DFT results

a-InGaO (In:Ga = 1:1), O atom (bonded to 2 In and 1 Ga; 2.77 Å from the defect) at an O vacancy with one H 2.1 Å away (charge -1; as H on metal; the missing O was bonded to 1 In and 2 Ga; the metals nearest to the vacant site are Ga at 1.4 Å, In at 1.7 Å, Ga at 2.5 Å, Ga at 3.4 Å and Ga at 3.4 Å) | DFT (r2SCAN) (remark: not checked against measurements; a learned potential made the glass; the structure isn't a minimum in HSE06; metals trap two of the electrons, and in HSE06 such forms are almost never as stable as charge +1; without the cell's charged background, about 0.2 eV higher per unit of positive charge; with the core hole its sign may differ) | initial-state O 1s binding energy relative to the average for oxygen in the defect-free film 0.11 eV | initial-state oxygen 1s core-electron binding energy minus that of the same atom without the defect -0.42 eV
amorphous In-Ga-Zn-O (In:Ga:Zn = 3:1:1), O atom (bonded to 2 In and 1 Ga; 3.50 Å from the defect) at interstitial H (charge -1; as a hydroxyl; nearest metals Ga at 2.4 Å, Ga at 2.4 Å, In at 3.0 Å, In at 3.0 Å and Zn at 3.3 Å) | DFT (r2SCAN) (remark: not checked against measurements; a learned potential made the glass; metals trap two of the electrons, and in HSE06 such forms are almost never as stable as charge +1; includes a lasting rearrangement of the glass; without the cell's charged background, about 0.2 eV higher per unit of positive charge; with the core hole its sign may differ) | initial-state O 1s binding energy relative to the average for oxygen in the defect-free film -0.06 eV | initial-state oxygen 1s core-electron binding energy minus that of the same atom without the defect -0.27 eV
amorphous In-Ga-Zn-O (In:Ga:Zn = 1:2:1), O atom (bonded to 1 In, 2 Ga and 1 Zn; to 2 Ga and 1 Zn without the defect; 2.78 Å from the defect) at an O vacancy holding one H (charge +1; as H on metal; the missing O was bonded to 1 In and 2 Ga; nearest metals Ga at 1.9 Å, In at 2.1 Å, Ga at 2.4 Å, Zn at 2.8 Å and In at 3.6 Å) | DFT (r2SCAN) (remark: not checked against measurements; a learned potential made the glass; without the cell's charged background, about 0.2 eV higher per unit of positive charge; with the core hole its sign may differ) | initial-state O 1s binding energy relative to the average for oxygen in the defect-free film 0.36 eV | initial-state oxygen 1s core-electron binding energy minus that of the same atom without the defect 0.50 eV
amorphous In-Ga-Zn-O (In:Ga:Zn = 1:4:1), O atom (bonded to 3 Ga; 3.29 Å from the defect) at interstitial H (charge +1; as a hydroxyl; nearest metals Ga at 2.5 Å, Ga at 2.5 Å, Ga at 2.8 Å, Ga at 2.8 Å and In at 3.0 Å) | DFT (r2SCAN) (remark: not checked against measurements; a learned potential made the glass; without the cell's charged background, about 0.2 eV higher per unit of positive charge; with the core hole its sign may differ) | initial-state O 1s binding energy relative to the average for oxygen in the defect-free film 0.38 eV | initial-state oxygen 1s core-electron binding energy minus that of the same atom without the defect 0.08 eV